First-principles data

L12 ZrIr3
functional: PBEsol
C44: 220.5 GPa
Poisson's ratio (Hill): 0.265
polycrystalline longitudinal sound velocity: 5.345 km/s
speed of sound (shear waves, polycrystal): 3.024 km/s
θD from elastic constants: 404.3 K

FeAg in P4/mmm
functional: PW91
total magnetic moment per atom: 1.41 μB/atom

hexagonal magnesium diboride, P = 5 GPa
functional: PET-OMat-S (machine-learned potential)
lowest ω_opt(Γ) (< 0 if imaginary): 340.6 cm^-1

YAgSb2 in P4/nmm, no. 129
functional: PET-OMAD-S (machine-learned potential)
remark: without LO-TO splitting
highest-frequency Γ mode without LO–TO splitting: 166 cm^-1

GaAl2AsP2 in P3m1, no. 156
functional: WC
E_f: -0.48 eV atom⁻¹

Pt2In3 in P-3m1
functional: PBEsol
E_f: -0.49 eV atom⁻¹

ordered Ga0.5In0.5Sb in C222, no. 21
functional: PBE+rVV10L
E_f: 0.00 eV atom⁻¹

NaInO2 in R-3m, +1% uniaxial strain along [0001]
functional: PBEsol
remark: without LO-TO splitting
highest-frequency Γ mode without LO–TO splitting: 472 cm^-1

AgAl in P213, no. 198
functional: r2SCAN
DOS near EF (about ±0.2 eV): 0.234 states/eV per atom

wurtzite boron monophosphide, P = 4 GPa
functional: WC
electron effective mass: 0.34 m0
measured: BP (zincblende, F-43m) at ambient pressure: electron mass = 0.67 m_e (300 K)

Ti2VCN2 in I4/mmm, no. 139
functional: PBEsol
remark: without LO-TO splitting
highest-frequency Γ mode without LO–TO splitting: 699 cm^-1

ordered AlP0.5Sb0.5 in P-4m2, no. 115, -0.75% [001] uniaxial strain
functional: PBEsol
remark: doubtful
electron effective mass: 0.20 m0

Ti2TaC2N in P-3m1, no. 164
functional: r2SCAN
remark: doubtful: it includes the strain energy of another functional's geometry
E_f: -1.28 eV atom⁻¹

V3CdN in Pm-3m, no. 221
functional: PET-OMat-S (machine-learned potential)
remark: without LO-TO splitting
highest-frequency Γ mode without LO–TO splitting: 631 cm^-1

SrSn in Cmcm
functional: PBEsol
θD from elastic constants: 215.8 K

AlGaP2 in P-4m2
functional: LDA
mean atomic volume: 20.1 Å³/atom